First-principles data

We ran r2SCAN+rVV10 on the reaction Cu* + HCl(g) + pyridine(g) → CuCl(py)(g) + 0.5 H2(g) (py = pyridine) at the added Cu atom (originally bonded to 3 Cu) on Cu(111) slab with an adatom (1.37 nm² surface cell) (remark: not checked against measurements) and found that its overall reaction energy, normalised to the number of atoms removed is -0.79 eV. When the reaction Hf* + 4 F* + HBr(g) → Hf vacancy + HfF3Br(g) + HF(g) at a top Hf atom (originally bonded to 6 F) on HfF4(100) (1.52 nm² cell) is calculated with ωB97M-V//r2SCAN+rVV10 (remark: r2SCAN+rVV10 missed its lab check on which materials etch), the overall reaction energy, normalised to the number of atoms removed is 3.86 eV. We ran rev-vdW-DF2//r2SCAN+rVV10 on the reaction Al* + 3 F* + en(g) → Al vacancy + AlF3(en)(g) (en = ethylenediamine) at a top Al atom (originally bonded to 5 F) on α-AlF3(01-12) at its fivefold-coordinated site (1.92 nm² surface cell) (remark: not checked against measurements) and found that its overall reaction energy, normalised to the number of atoms removed is 2.81 eV. We ran RPBE//r2SCAN+rVV10 on the reaction Zr* + 4 F* + 2 Sn(acac)2(g) → Zr vacancy + ZrF2(acac)2(g) + 2 SnF(acac)(g) at a top Zr atom (originally bonded to 6 F) on amorphous ZrF4 (1.39 nm² cell) (remark: r2SCAN+rVV10 missed its lab check on which materials etch; one site of one small amorphous model) and found that its overall reaction energy, normalised to the number of atoms removed is 0.51 eV. We ran HSE06-D3(BJ)//r2SCAN+rVV10 on the reaction In* + 3 HCl(g) + DME(g) → In vacancy holding 3 H + InCl3(DME)(g) (DME = 1,2-dimethoxyethane) at a top In atom (originally bonded to 5 O) on (111)-oriented bixbyite In2O3 with a clean surface (1.78 nm² surface cell) (remark: not checked against measurements; the last uptake includes an O atom's return to its site) and found that its overall reaction energy, normalised to the number of atoms removed is -2.59 eV. We ran rev-vdW-DF2//r2SCAN+rVV10 on the reaction Ti* + 4 CH3COOH(g) → Ti vacancy holding 4 H + Ti(CH3COO)4(g) at a top Ti atom (originally bonded to 5 O) on bare r-TiO2(110) (r = rutile) (1.15 nm² surface cell) (remark: r2SCAN+rVV10 missed its lab check on which materials etch; sensitive to the slab's thickness) and found that its overall reaction energy, normalised to the number of atoms removed is -1.14 eV. When the reaction Ga* + 3 CH3OH(g) → Ga vacancy holding 3 H + Ga(OCH3)3(g) at a top Ga atom (originally bonded to 3 O) on Ga2O3(010) (β phase, bare surface) (1.37 nm² surface cell) is calculated with HSE06-D3(BJ)//r2SCAN+rVV10 (remark: r2SCAN+rVV10 missed its lab check on which materials etch; the surface is metastable, as it has a lower form), the overall reaction energy, normalised to the number of atoms removed is -1.86 eV. We ran r2SCAN+rVV10 on the reaction Zr* + 4 F* + 2 HNMe2(g) → Zr vacancy + ZrF2(NMe2)2(g) + 2 HF(g) at a top Zr atom (originally bonded to already come out onto the surface, 6.4 Å from its site, and has 6 F) on fluorinated monoclinic ZrO2(-111), with 18.0 F per nm² (in a rebuilt form of the surface, 1.33 nm² cell) (remark: this method missed its lab check on which materials etch; the surface has many rebuilt forms, and lower ones may exist; the surface is metastable, as it has a lower form) and found that its overall reaction energy, normalised to the number of atoms removed is 4.85 eV. When the reaction Zr* + 4 F* + 4 Al(CH3)3(g) → Zr(CH3)4(g) + 4 AlF(CH3)2(g) at the added Zr atom (originally bonded to 6 F) on β-ZrF4(100) + 1 ZrF4 unit (1.54 nm² surface cell) is calculated with rev-vdW-DF2//r2SCAN+rVV10 (remark: r2SCAN+rVV10 missed its lab check on which materials etch), the overall reaction energy, normalised to the number of atoms removed is 2.75 eV. When the etch reaction NiCl2(s) + 2 CF3COOH(g) → Ni(CF3COO)2(g) + 2 HCl(g) of bulk NiCl2 [R-3m] is calculated with rev-vdW-DF2//r2SCAN+rVV10 (remark: only r2SCAN+rVV10 has a lab check's verdict; another spin state is close in energy), the overall reaction energy, normalised to the number of atoms removed is 2.71 eV. We ran rev-vdW-DF2//r2SCAN+rVV10 on the reaction Mg* + 2 Cl* + H(Me2amd)(g) → Mg vacancy + MgCl(Me2amd)(g) + HCl(g) (Me2amd = N,N'-dimethylacetamidinate) at a top Mg atom (originally bonded to 5 Cl) on MgCl2(10-14) (1.56 nm² cell) (remark: r2SCAN+rVV10 missed its lab check on which materials etch) and found that its overall reaction energy, normalised to the number of atoms removed is 3.16 eV. When the reaction Al* + 3 F* + H2(g) → Al vacancy + AlHF2(g) + HF(g) at a top Al atom (originally bonded to 3 F and 3 O) on fluorinated α-Al2O3(0001) with 10.2 F/nm² (reconstructed surface, 1.37 nm² cell) is calculated with HSE06-D3(BJ)//r2SCAN+rVV10 (remark: r2SCAN+rVV10 missed its lab check on which materials etch; the starting site has a lower form; the surface has many rebuilt forms, and lower ones may exist), the overall reaction energy, normalised to the number of atoms removed is 5.98 eV.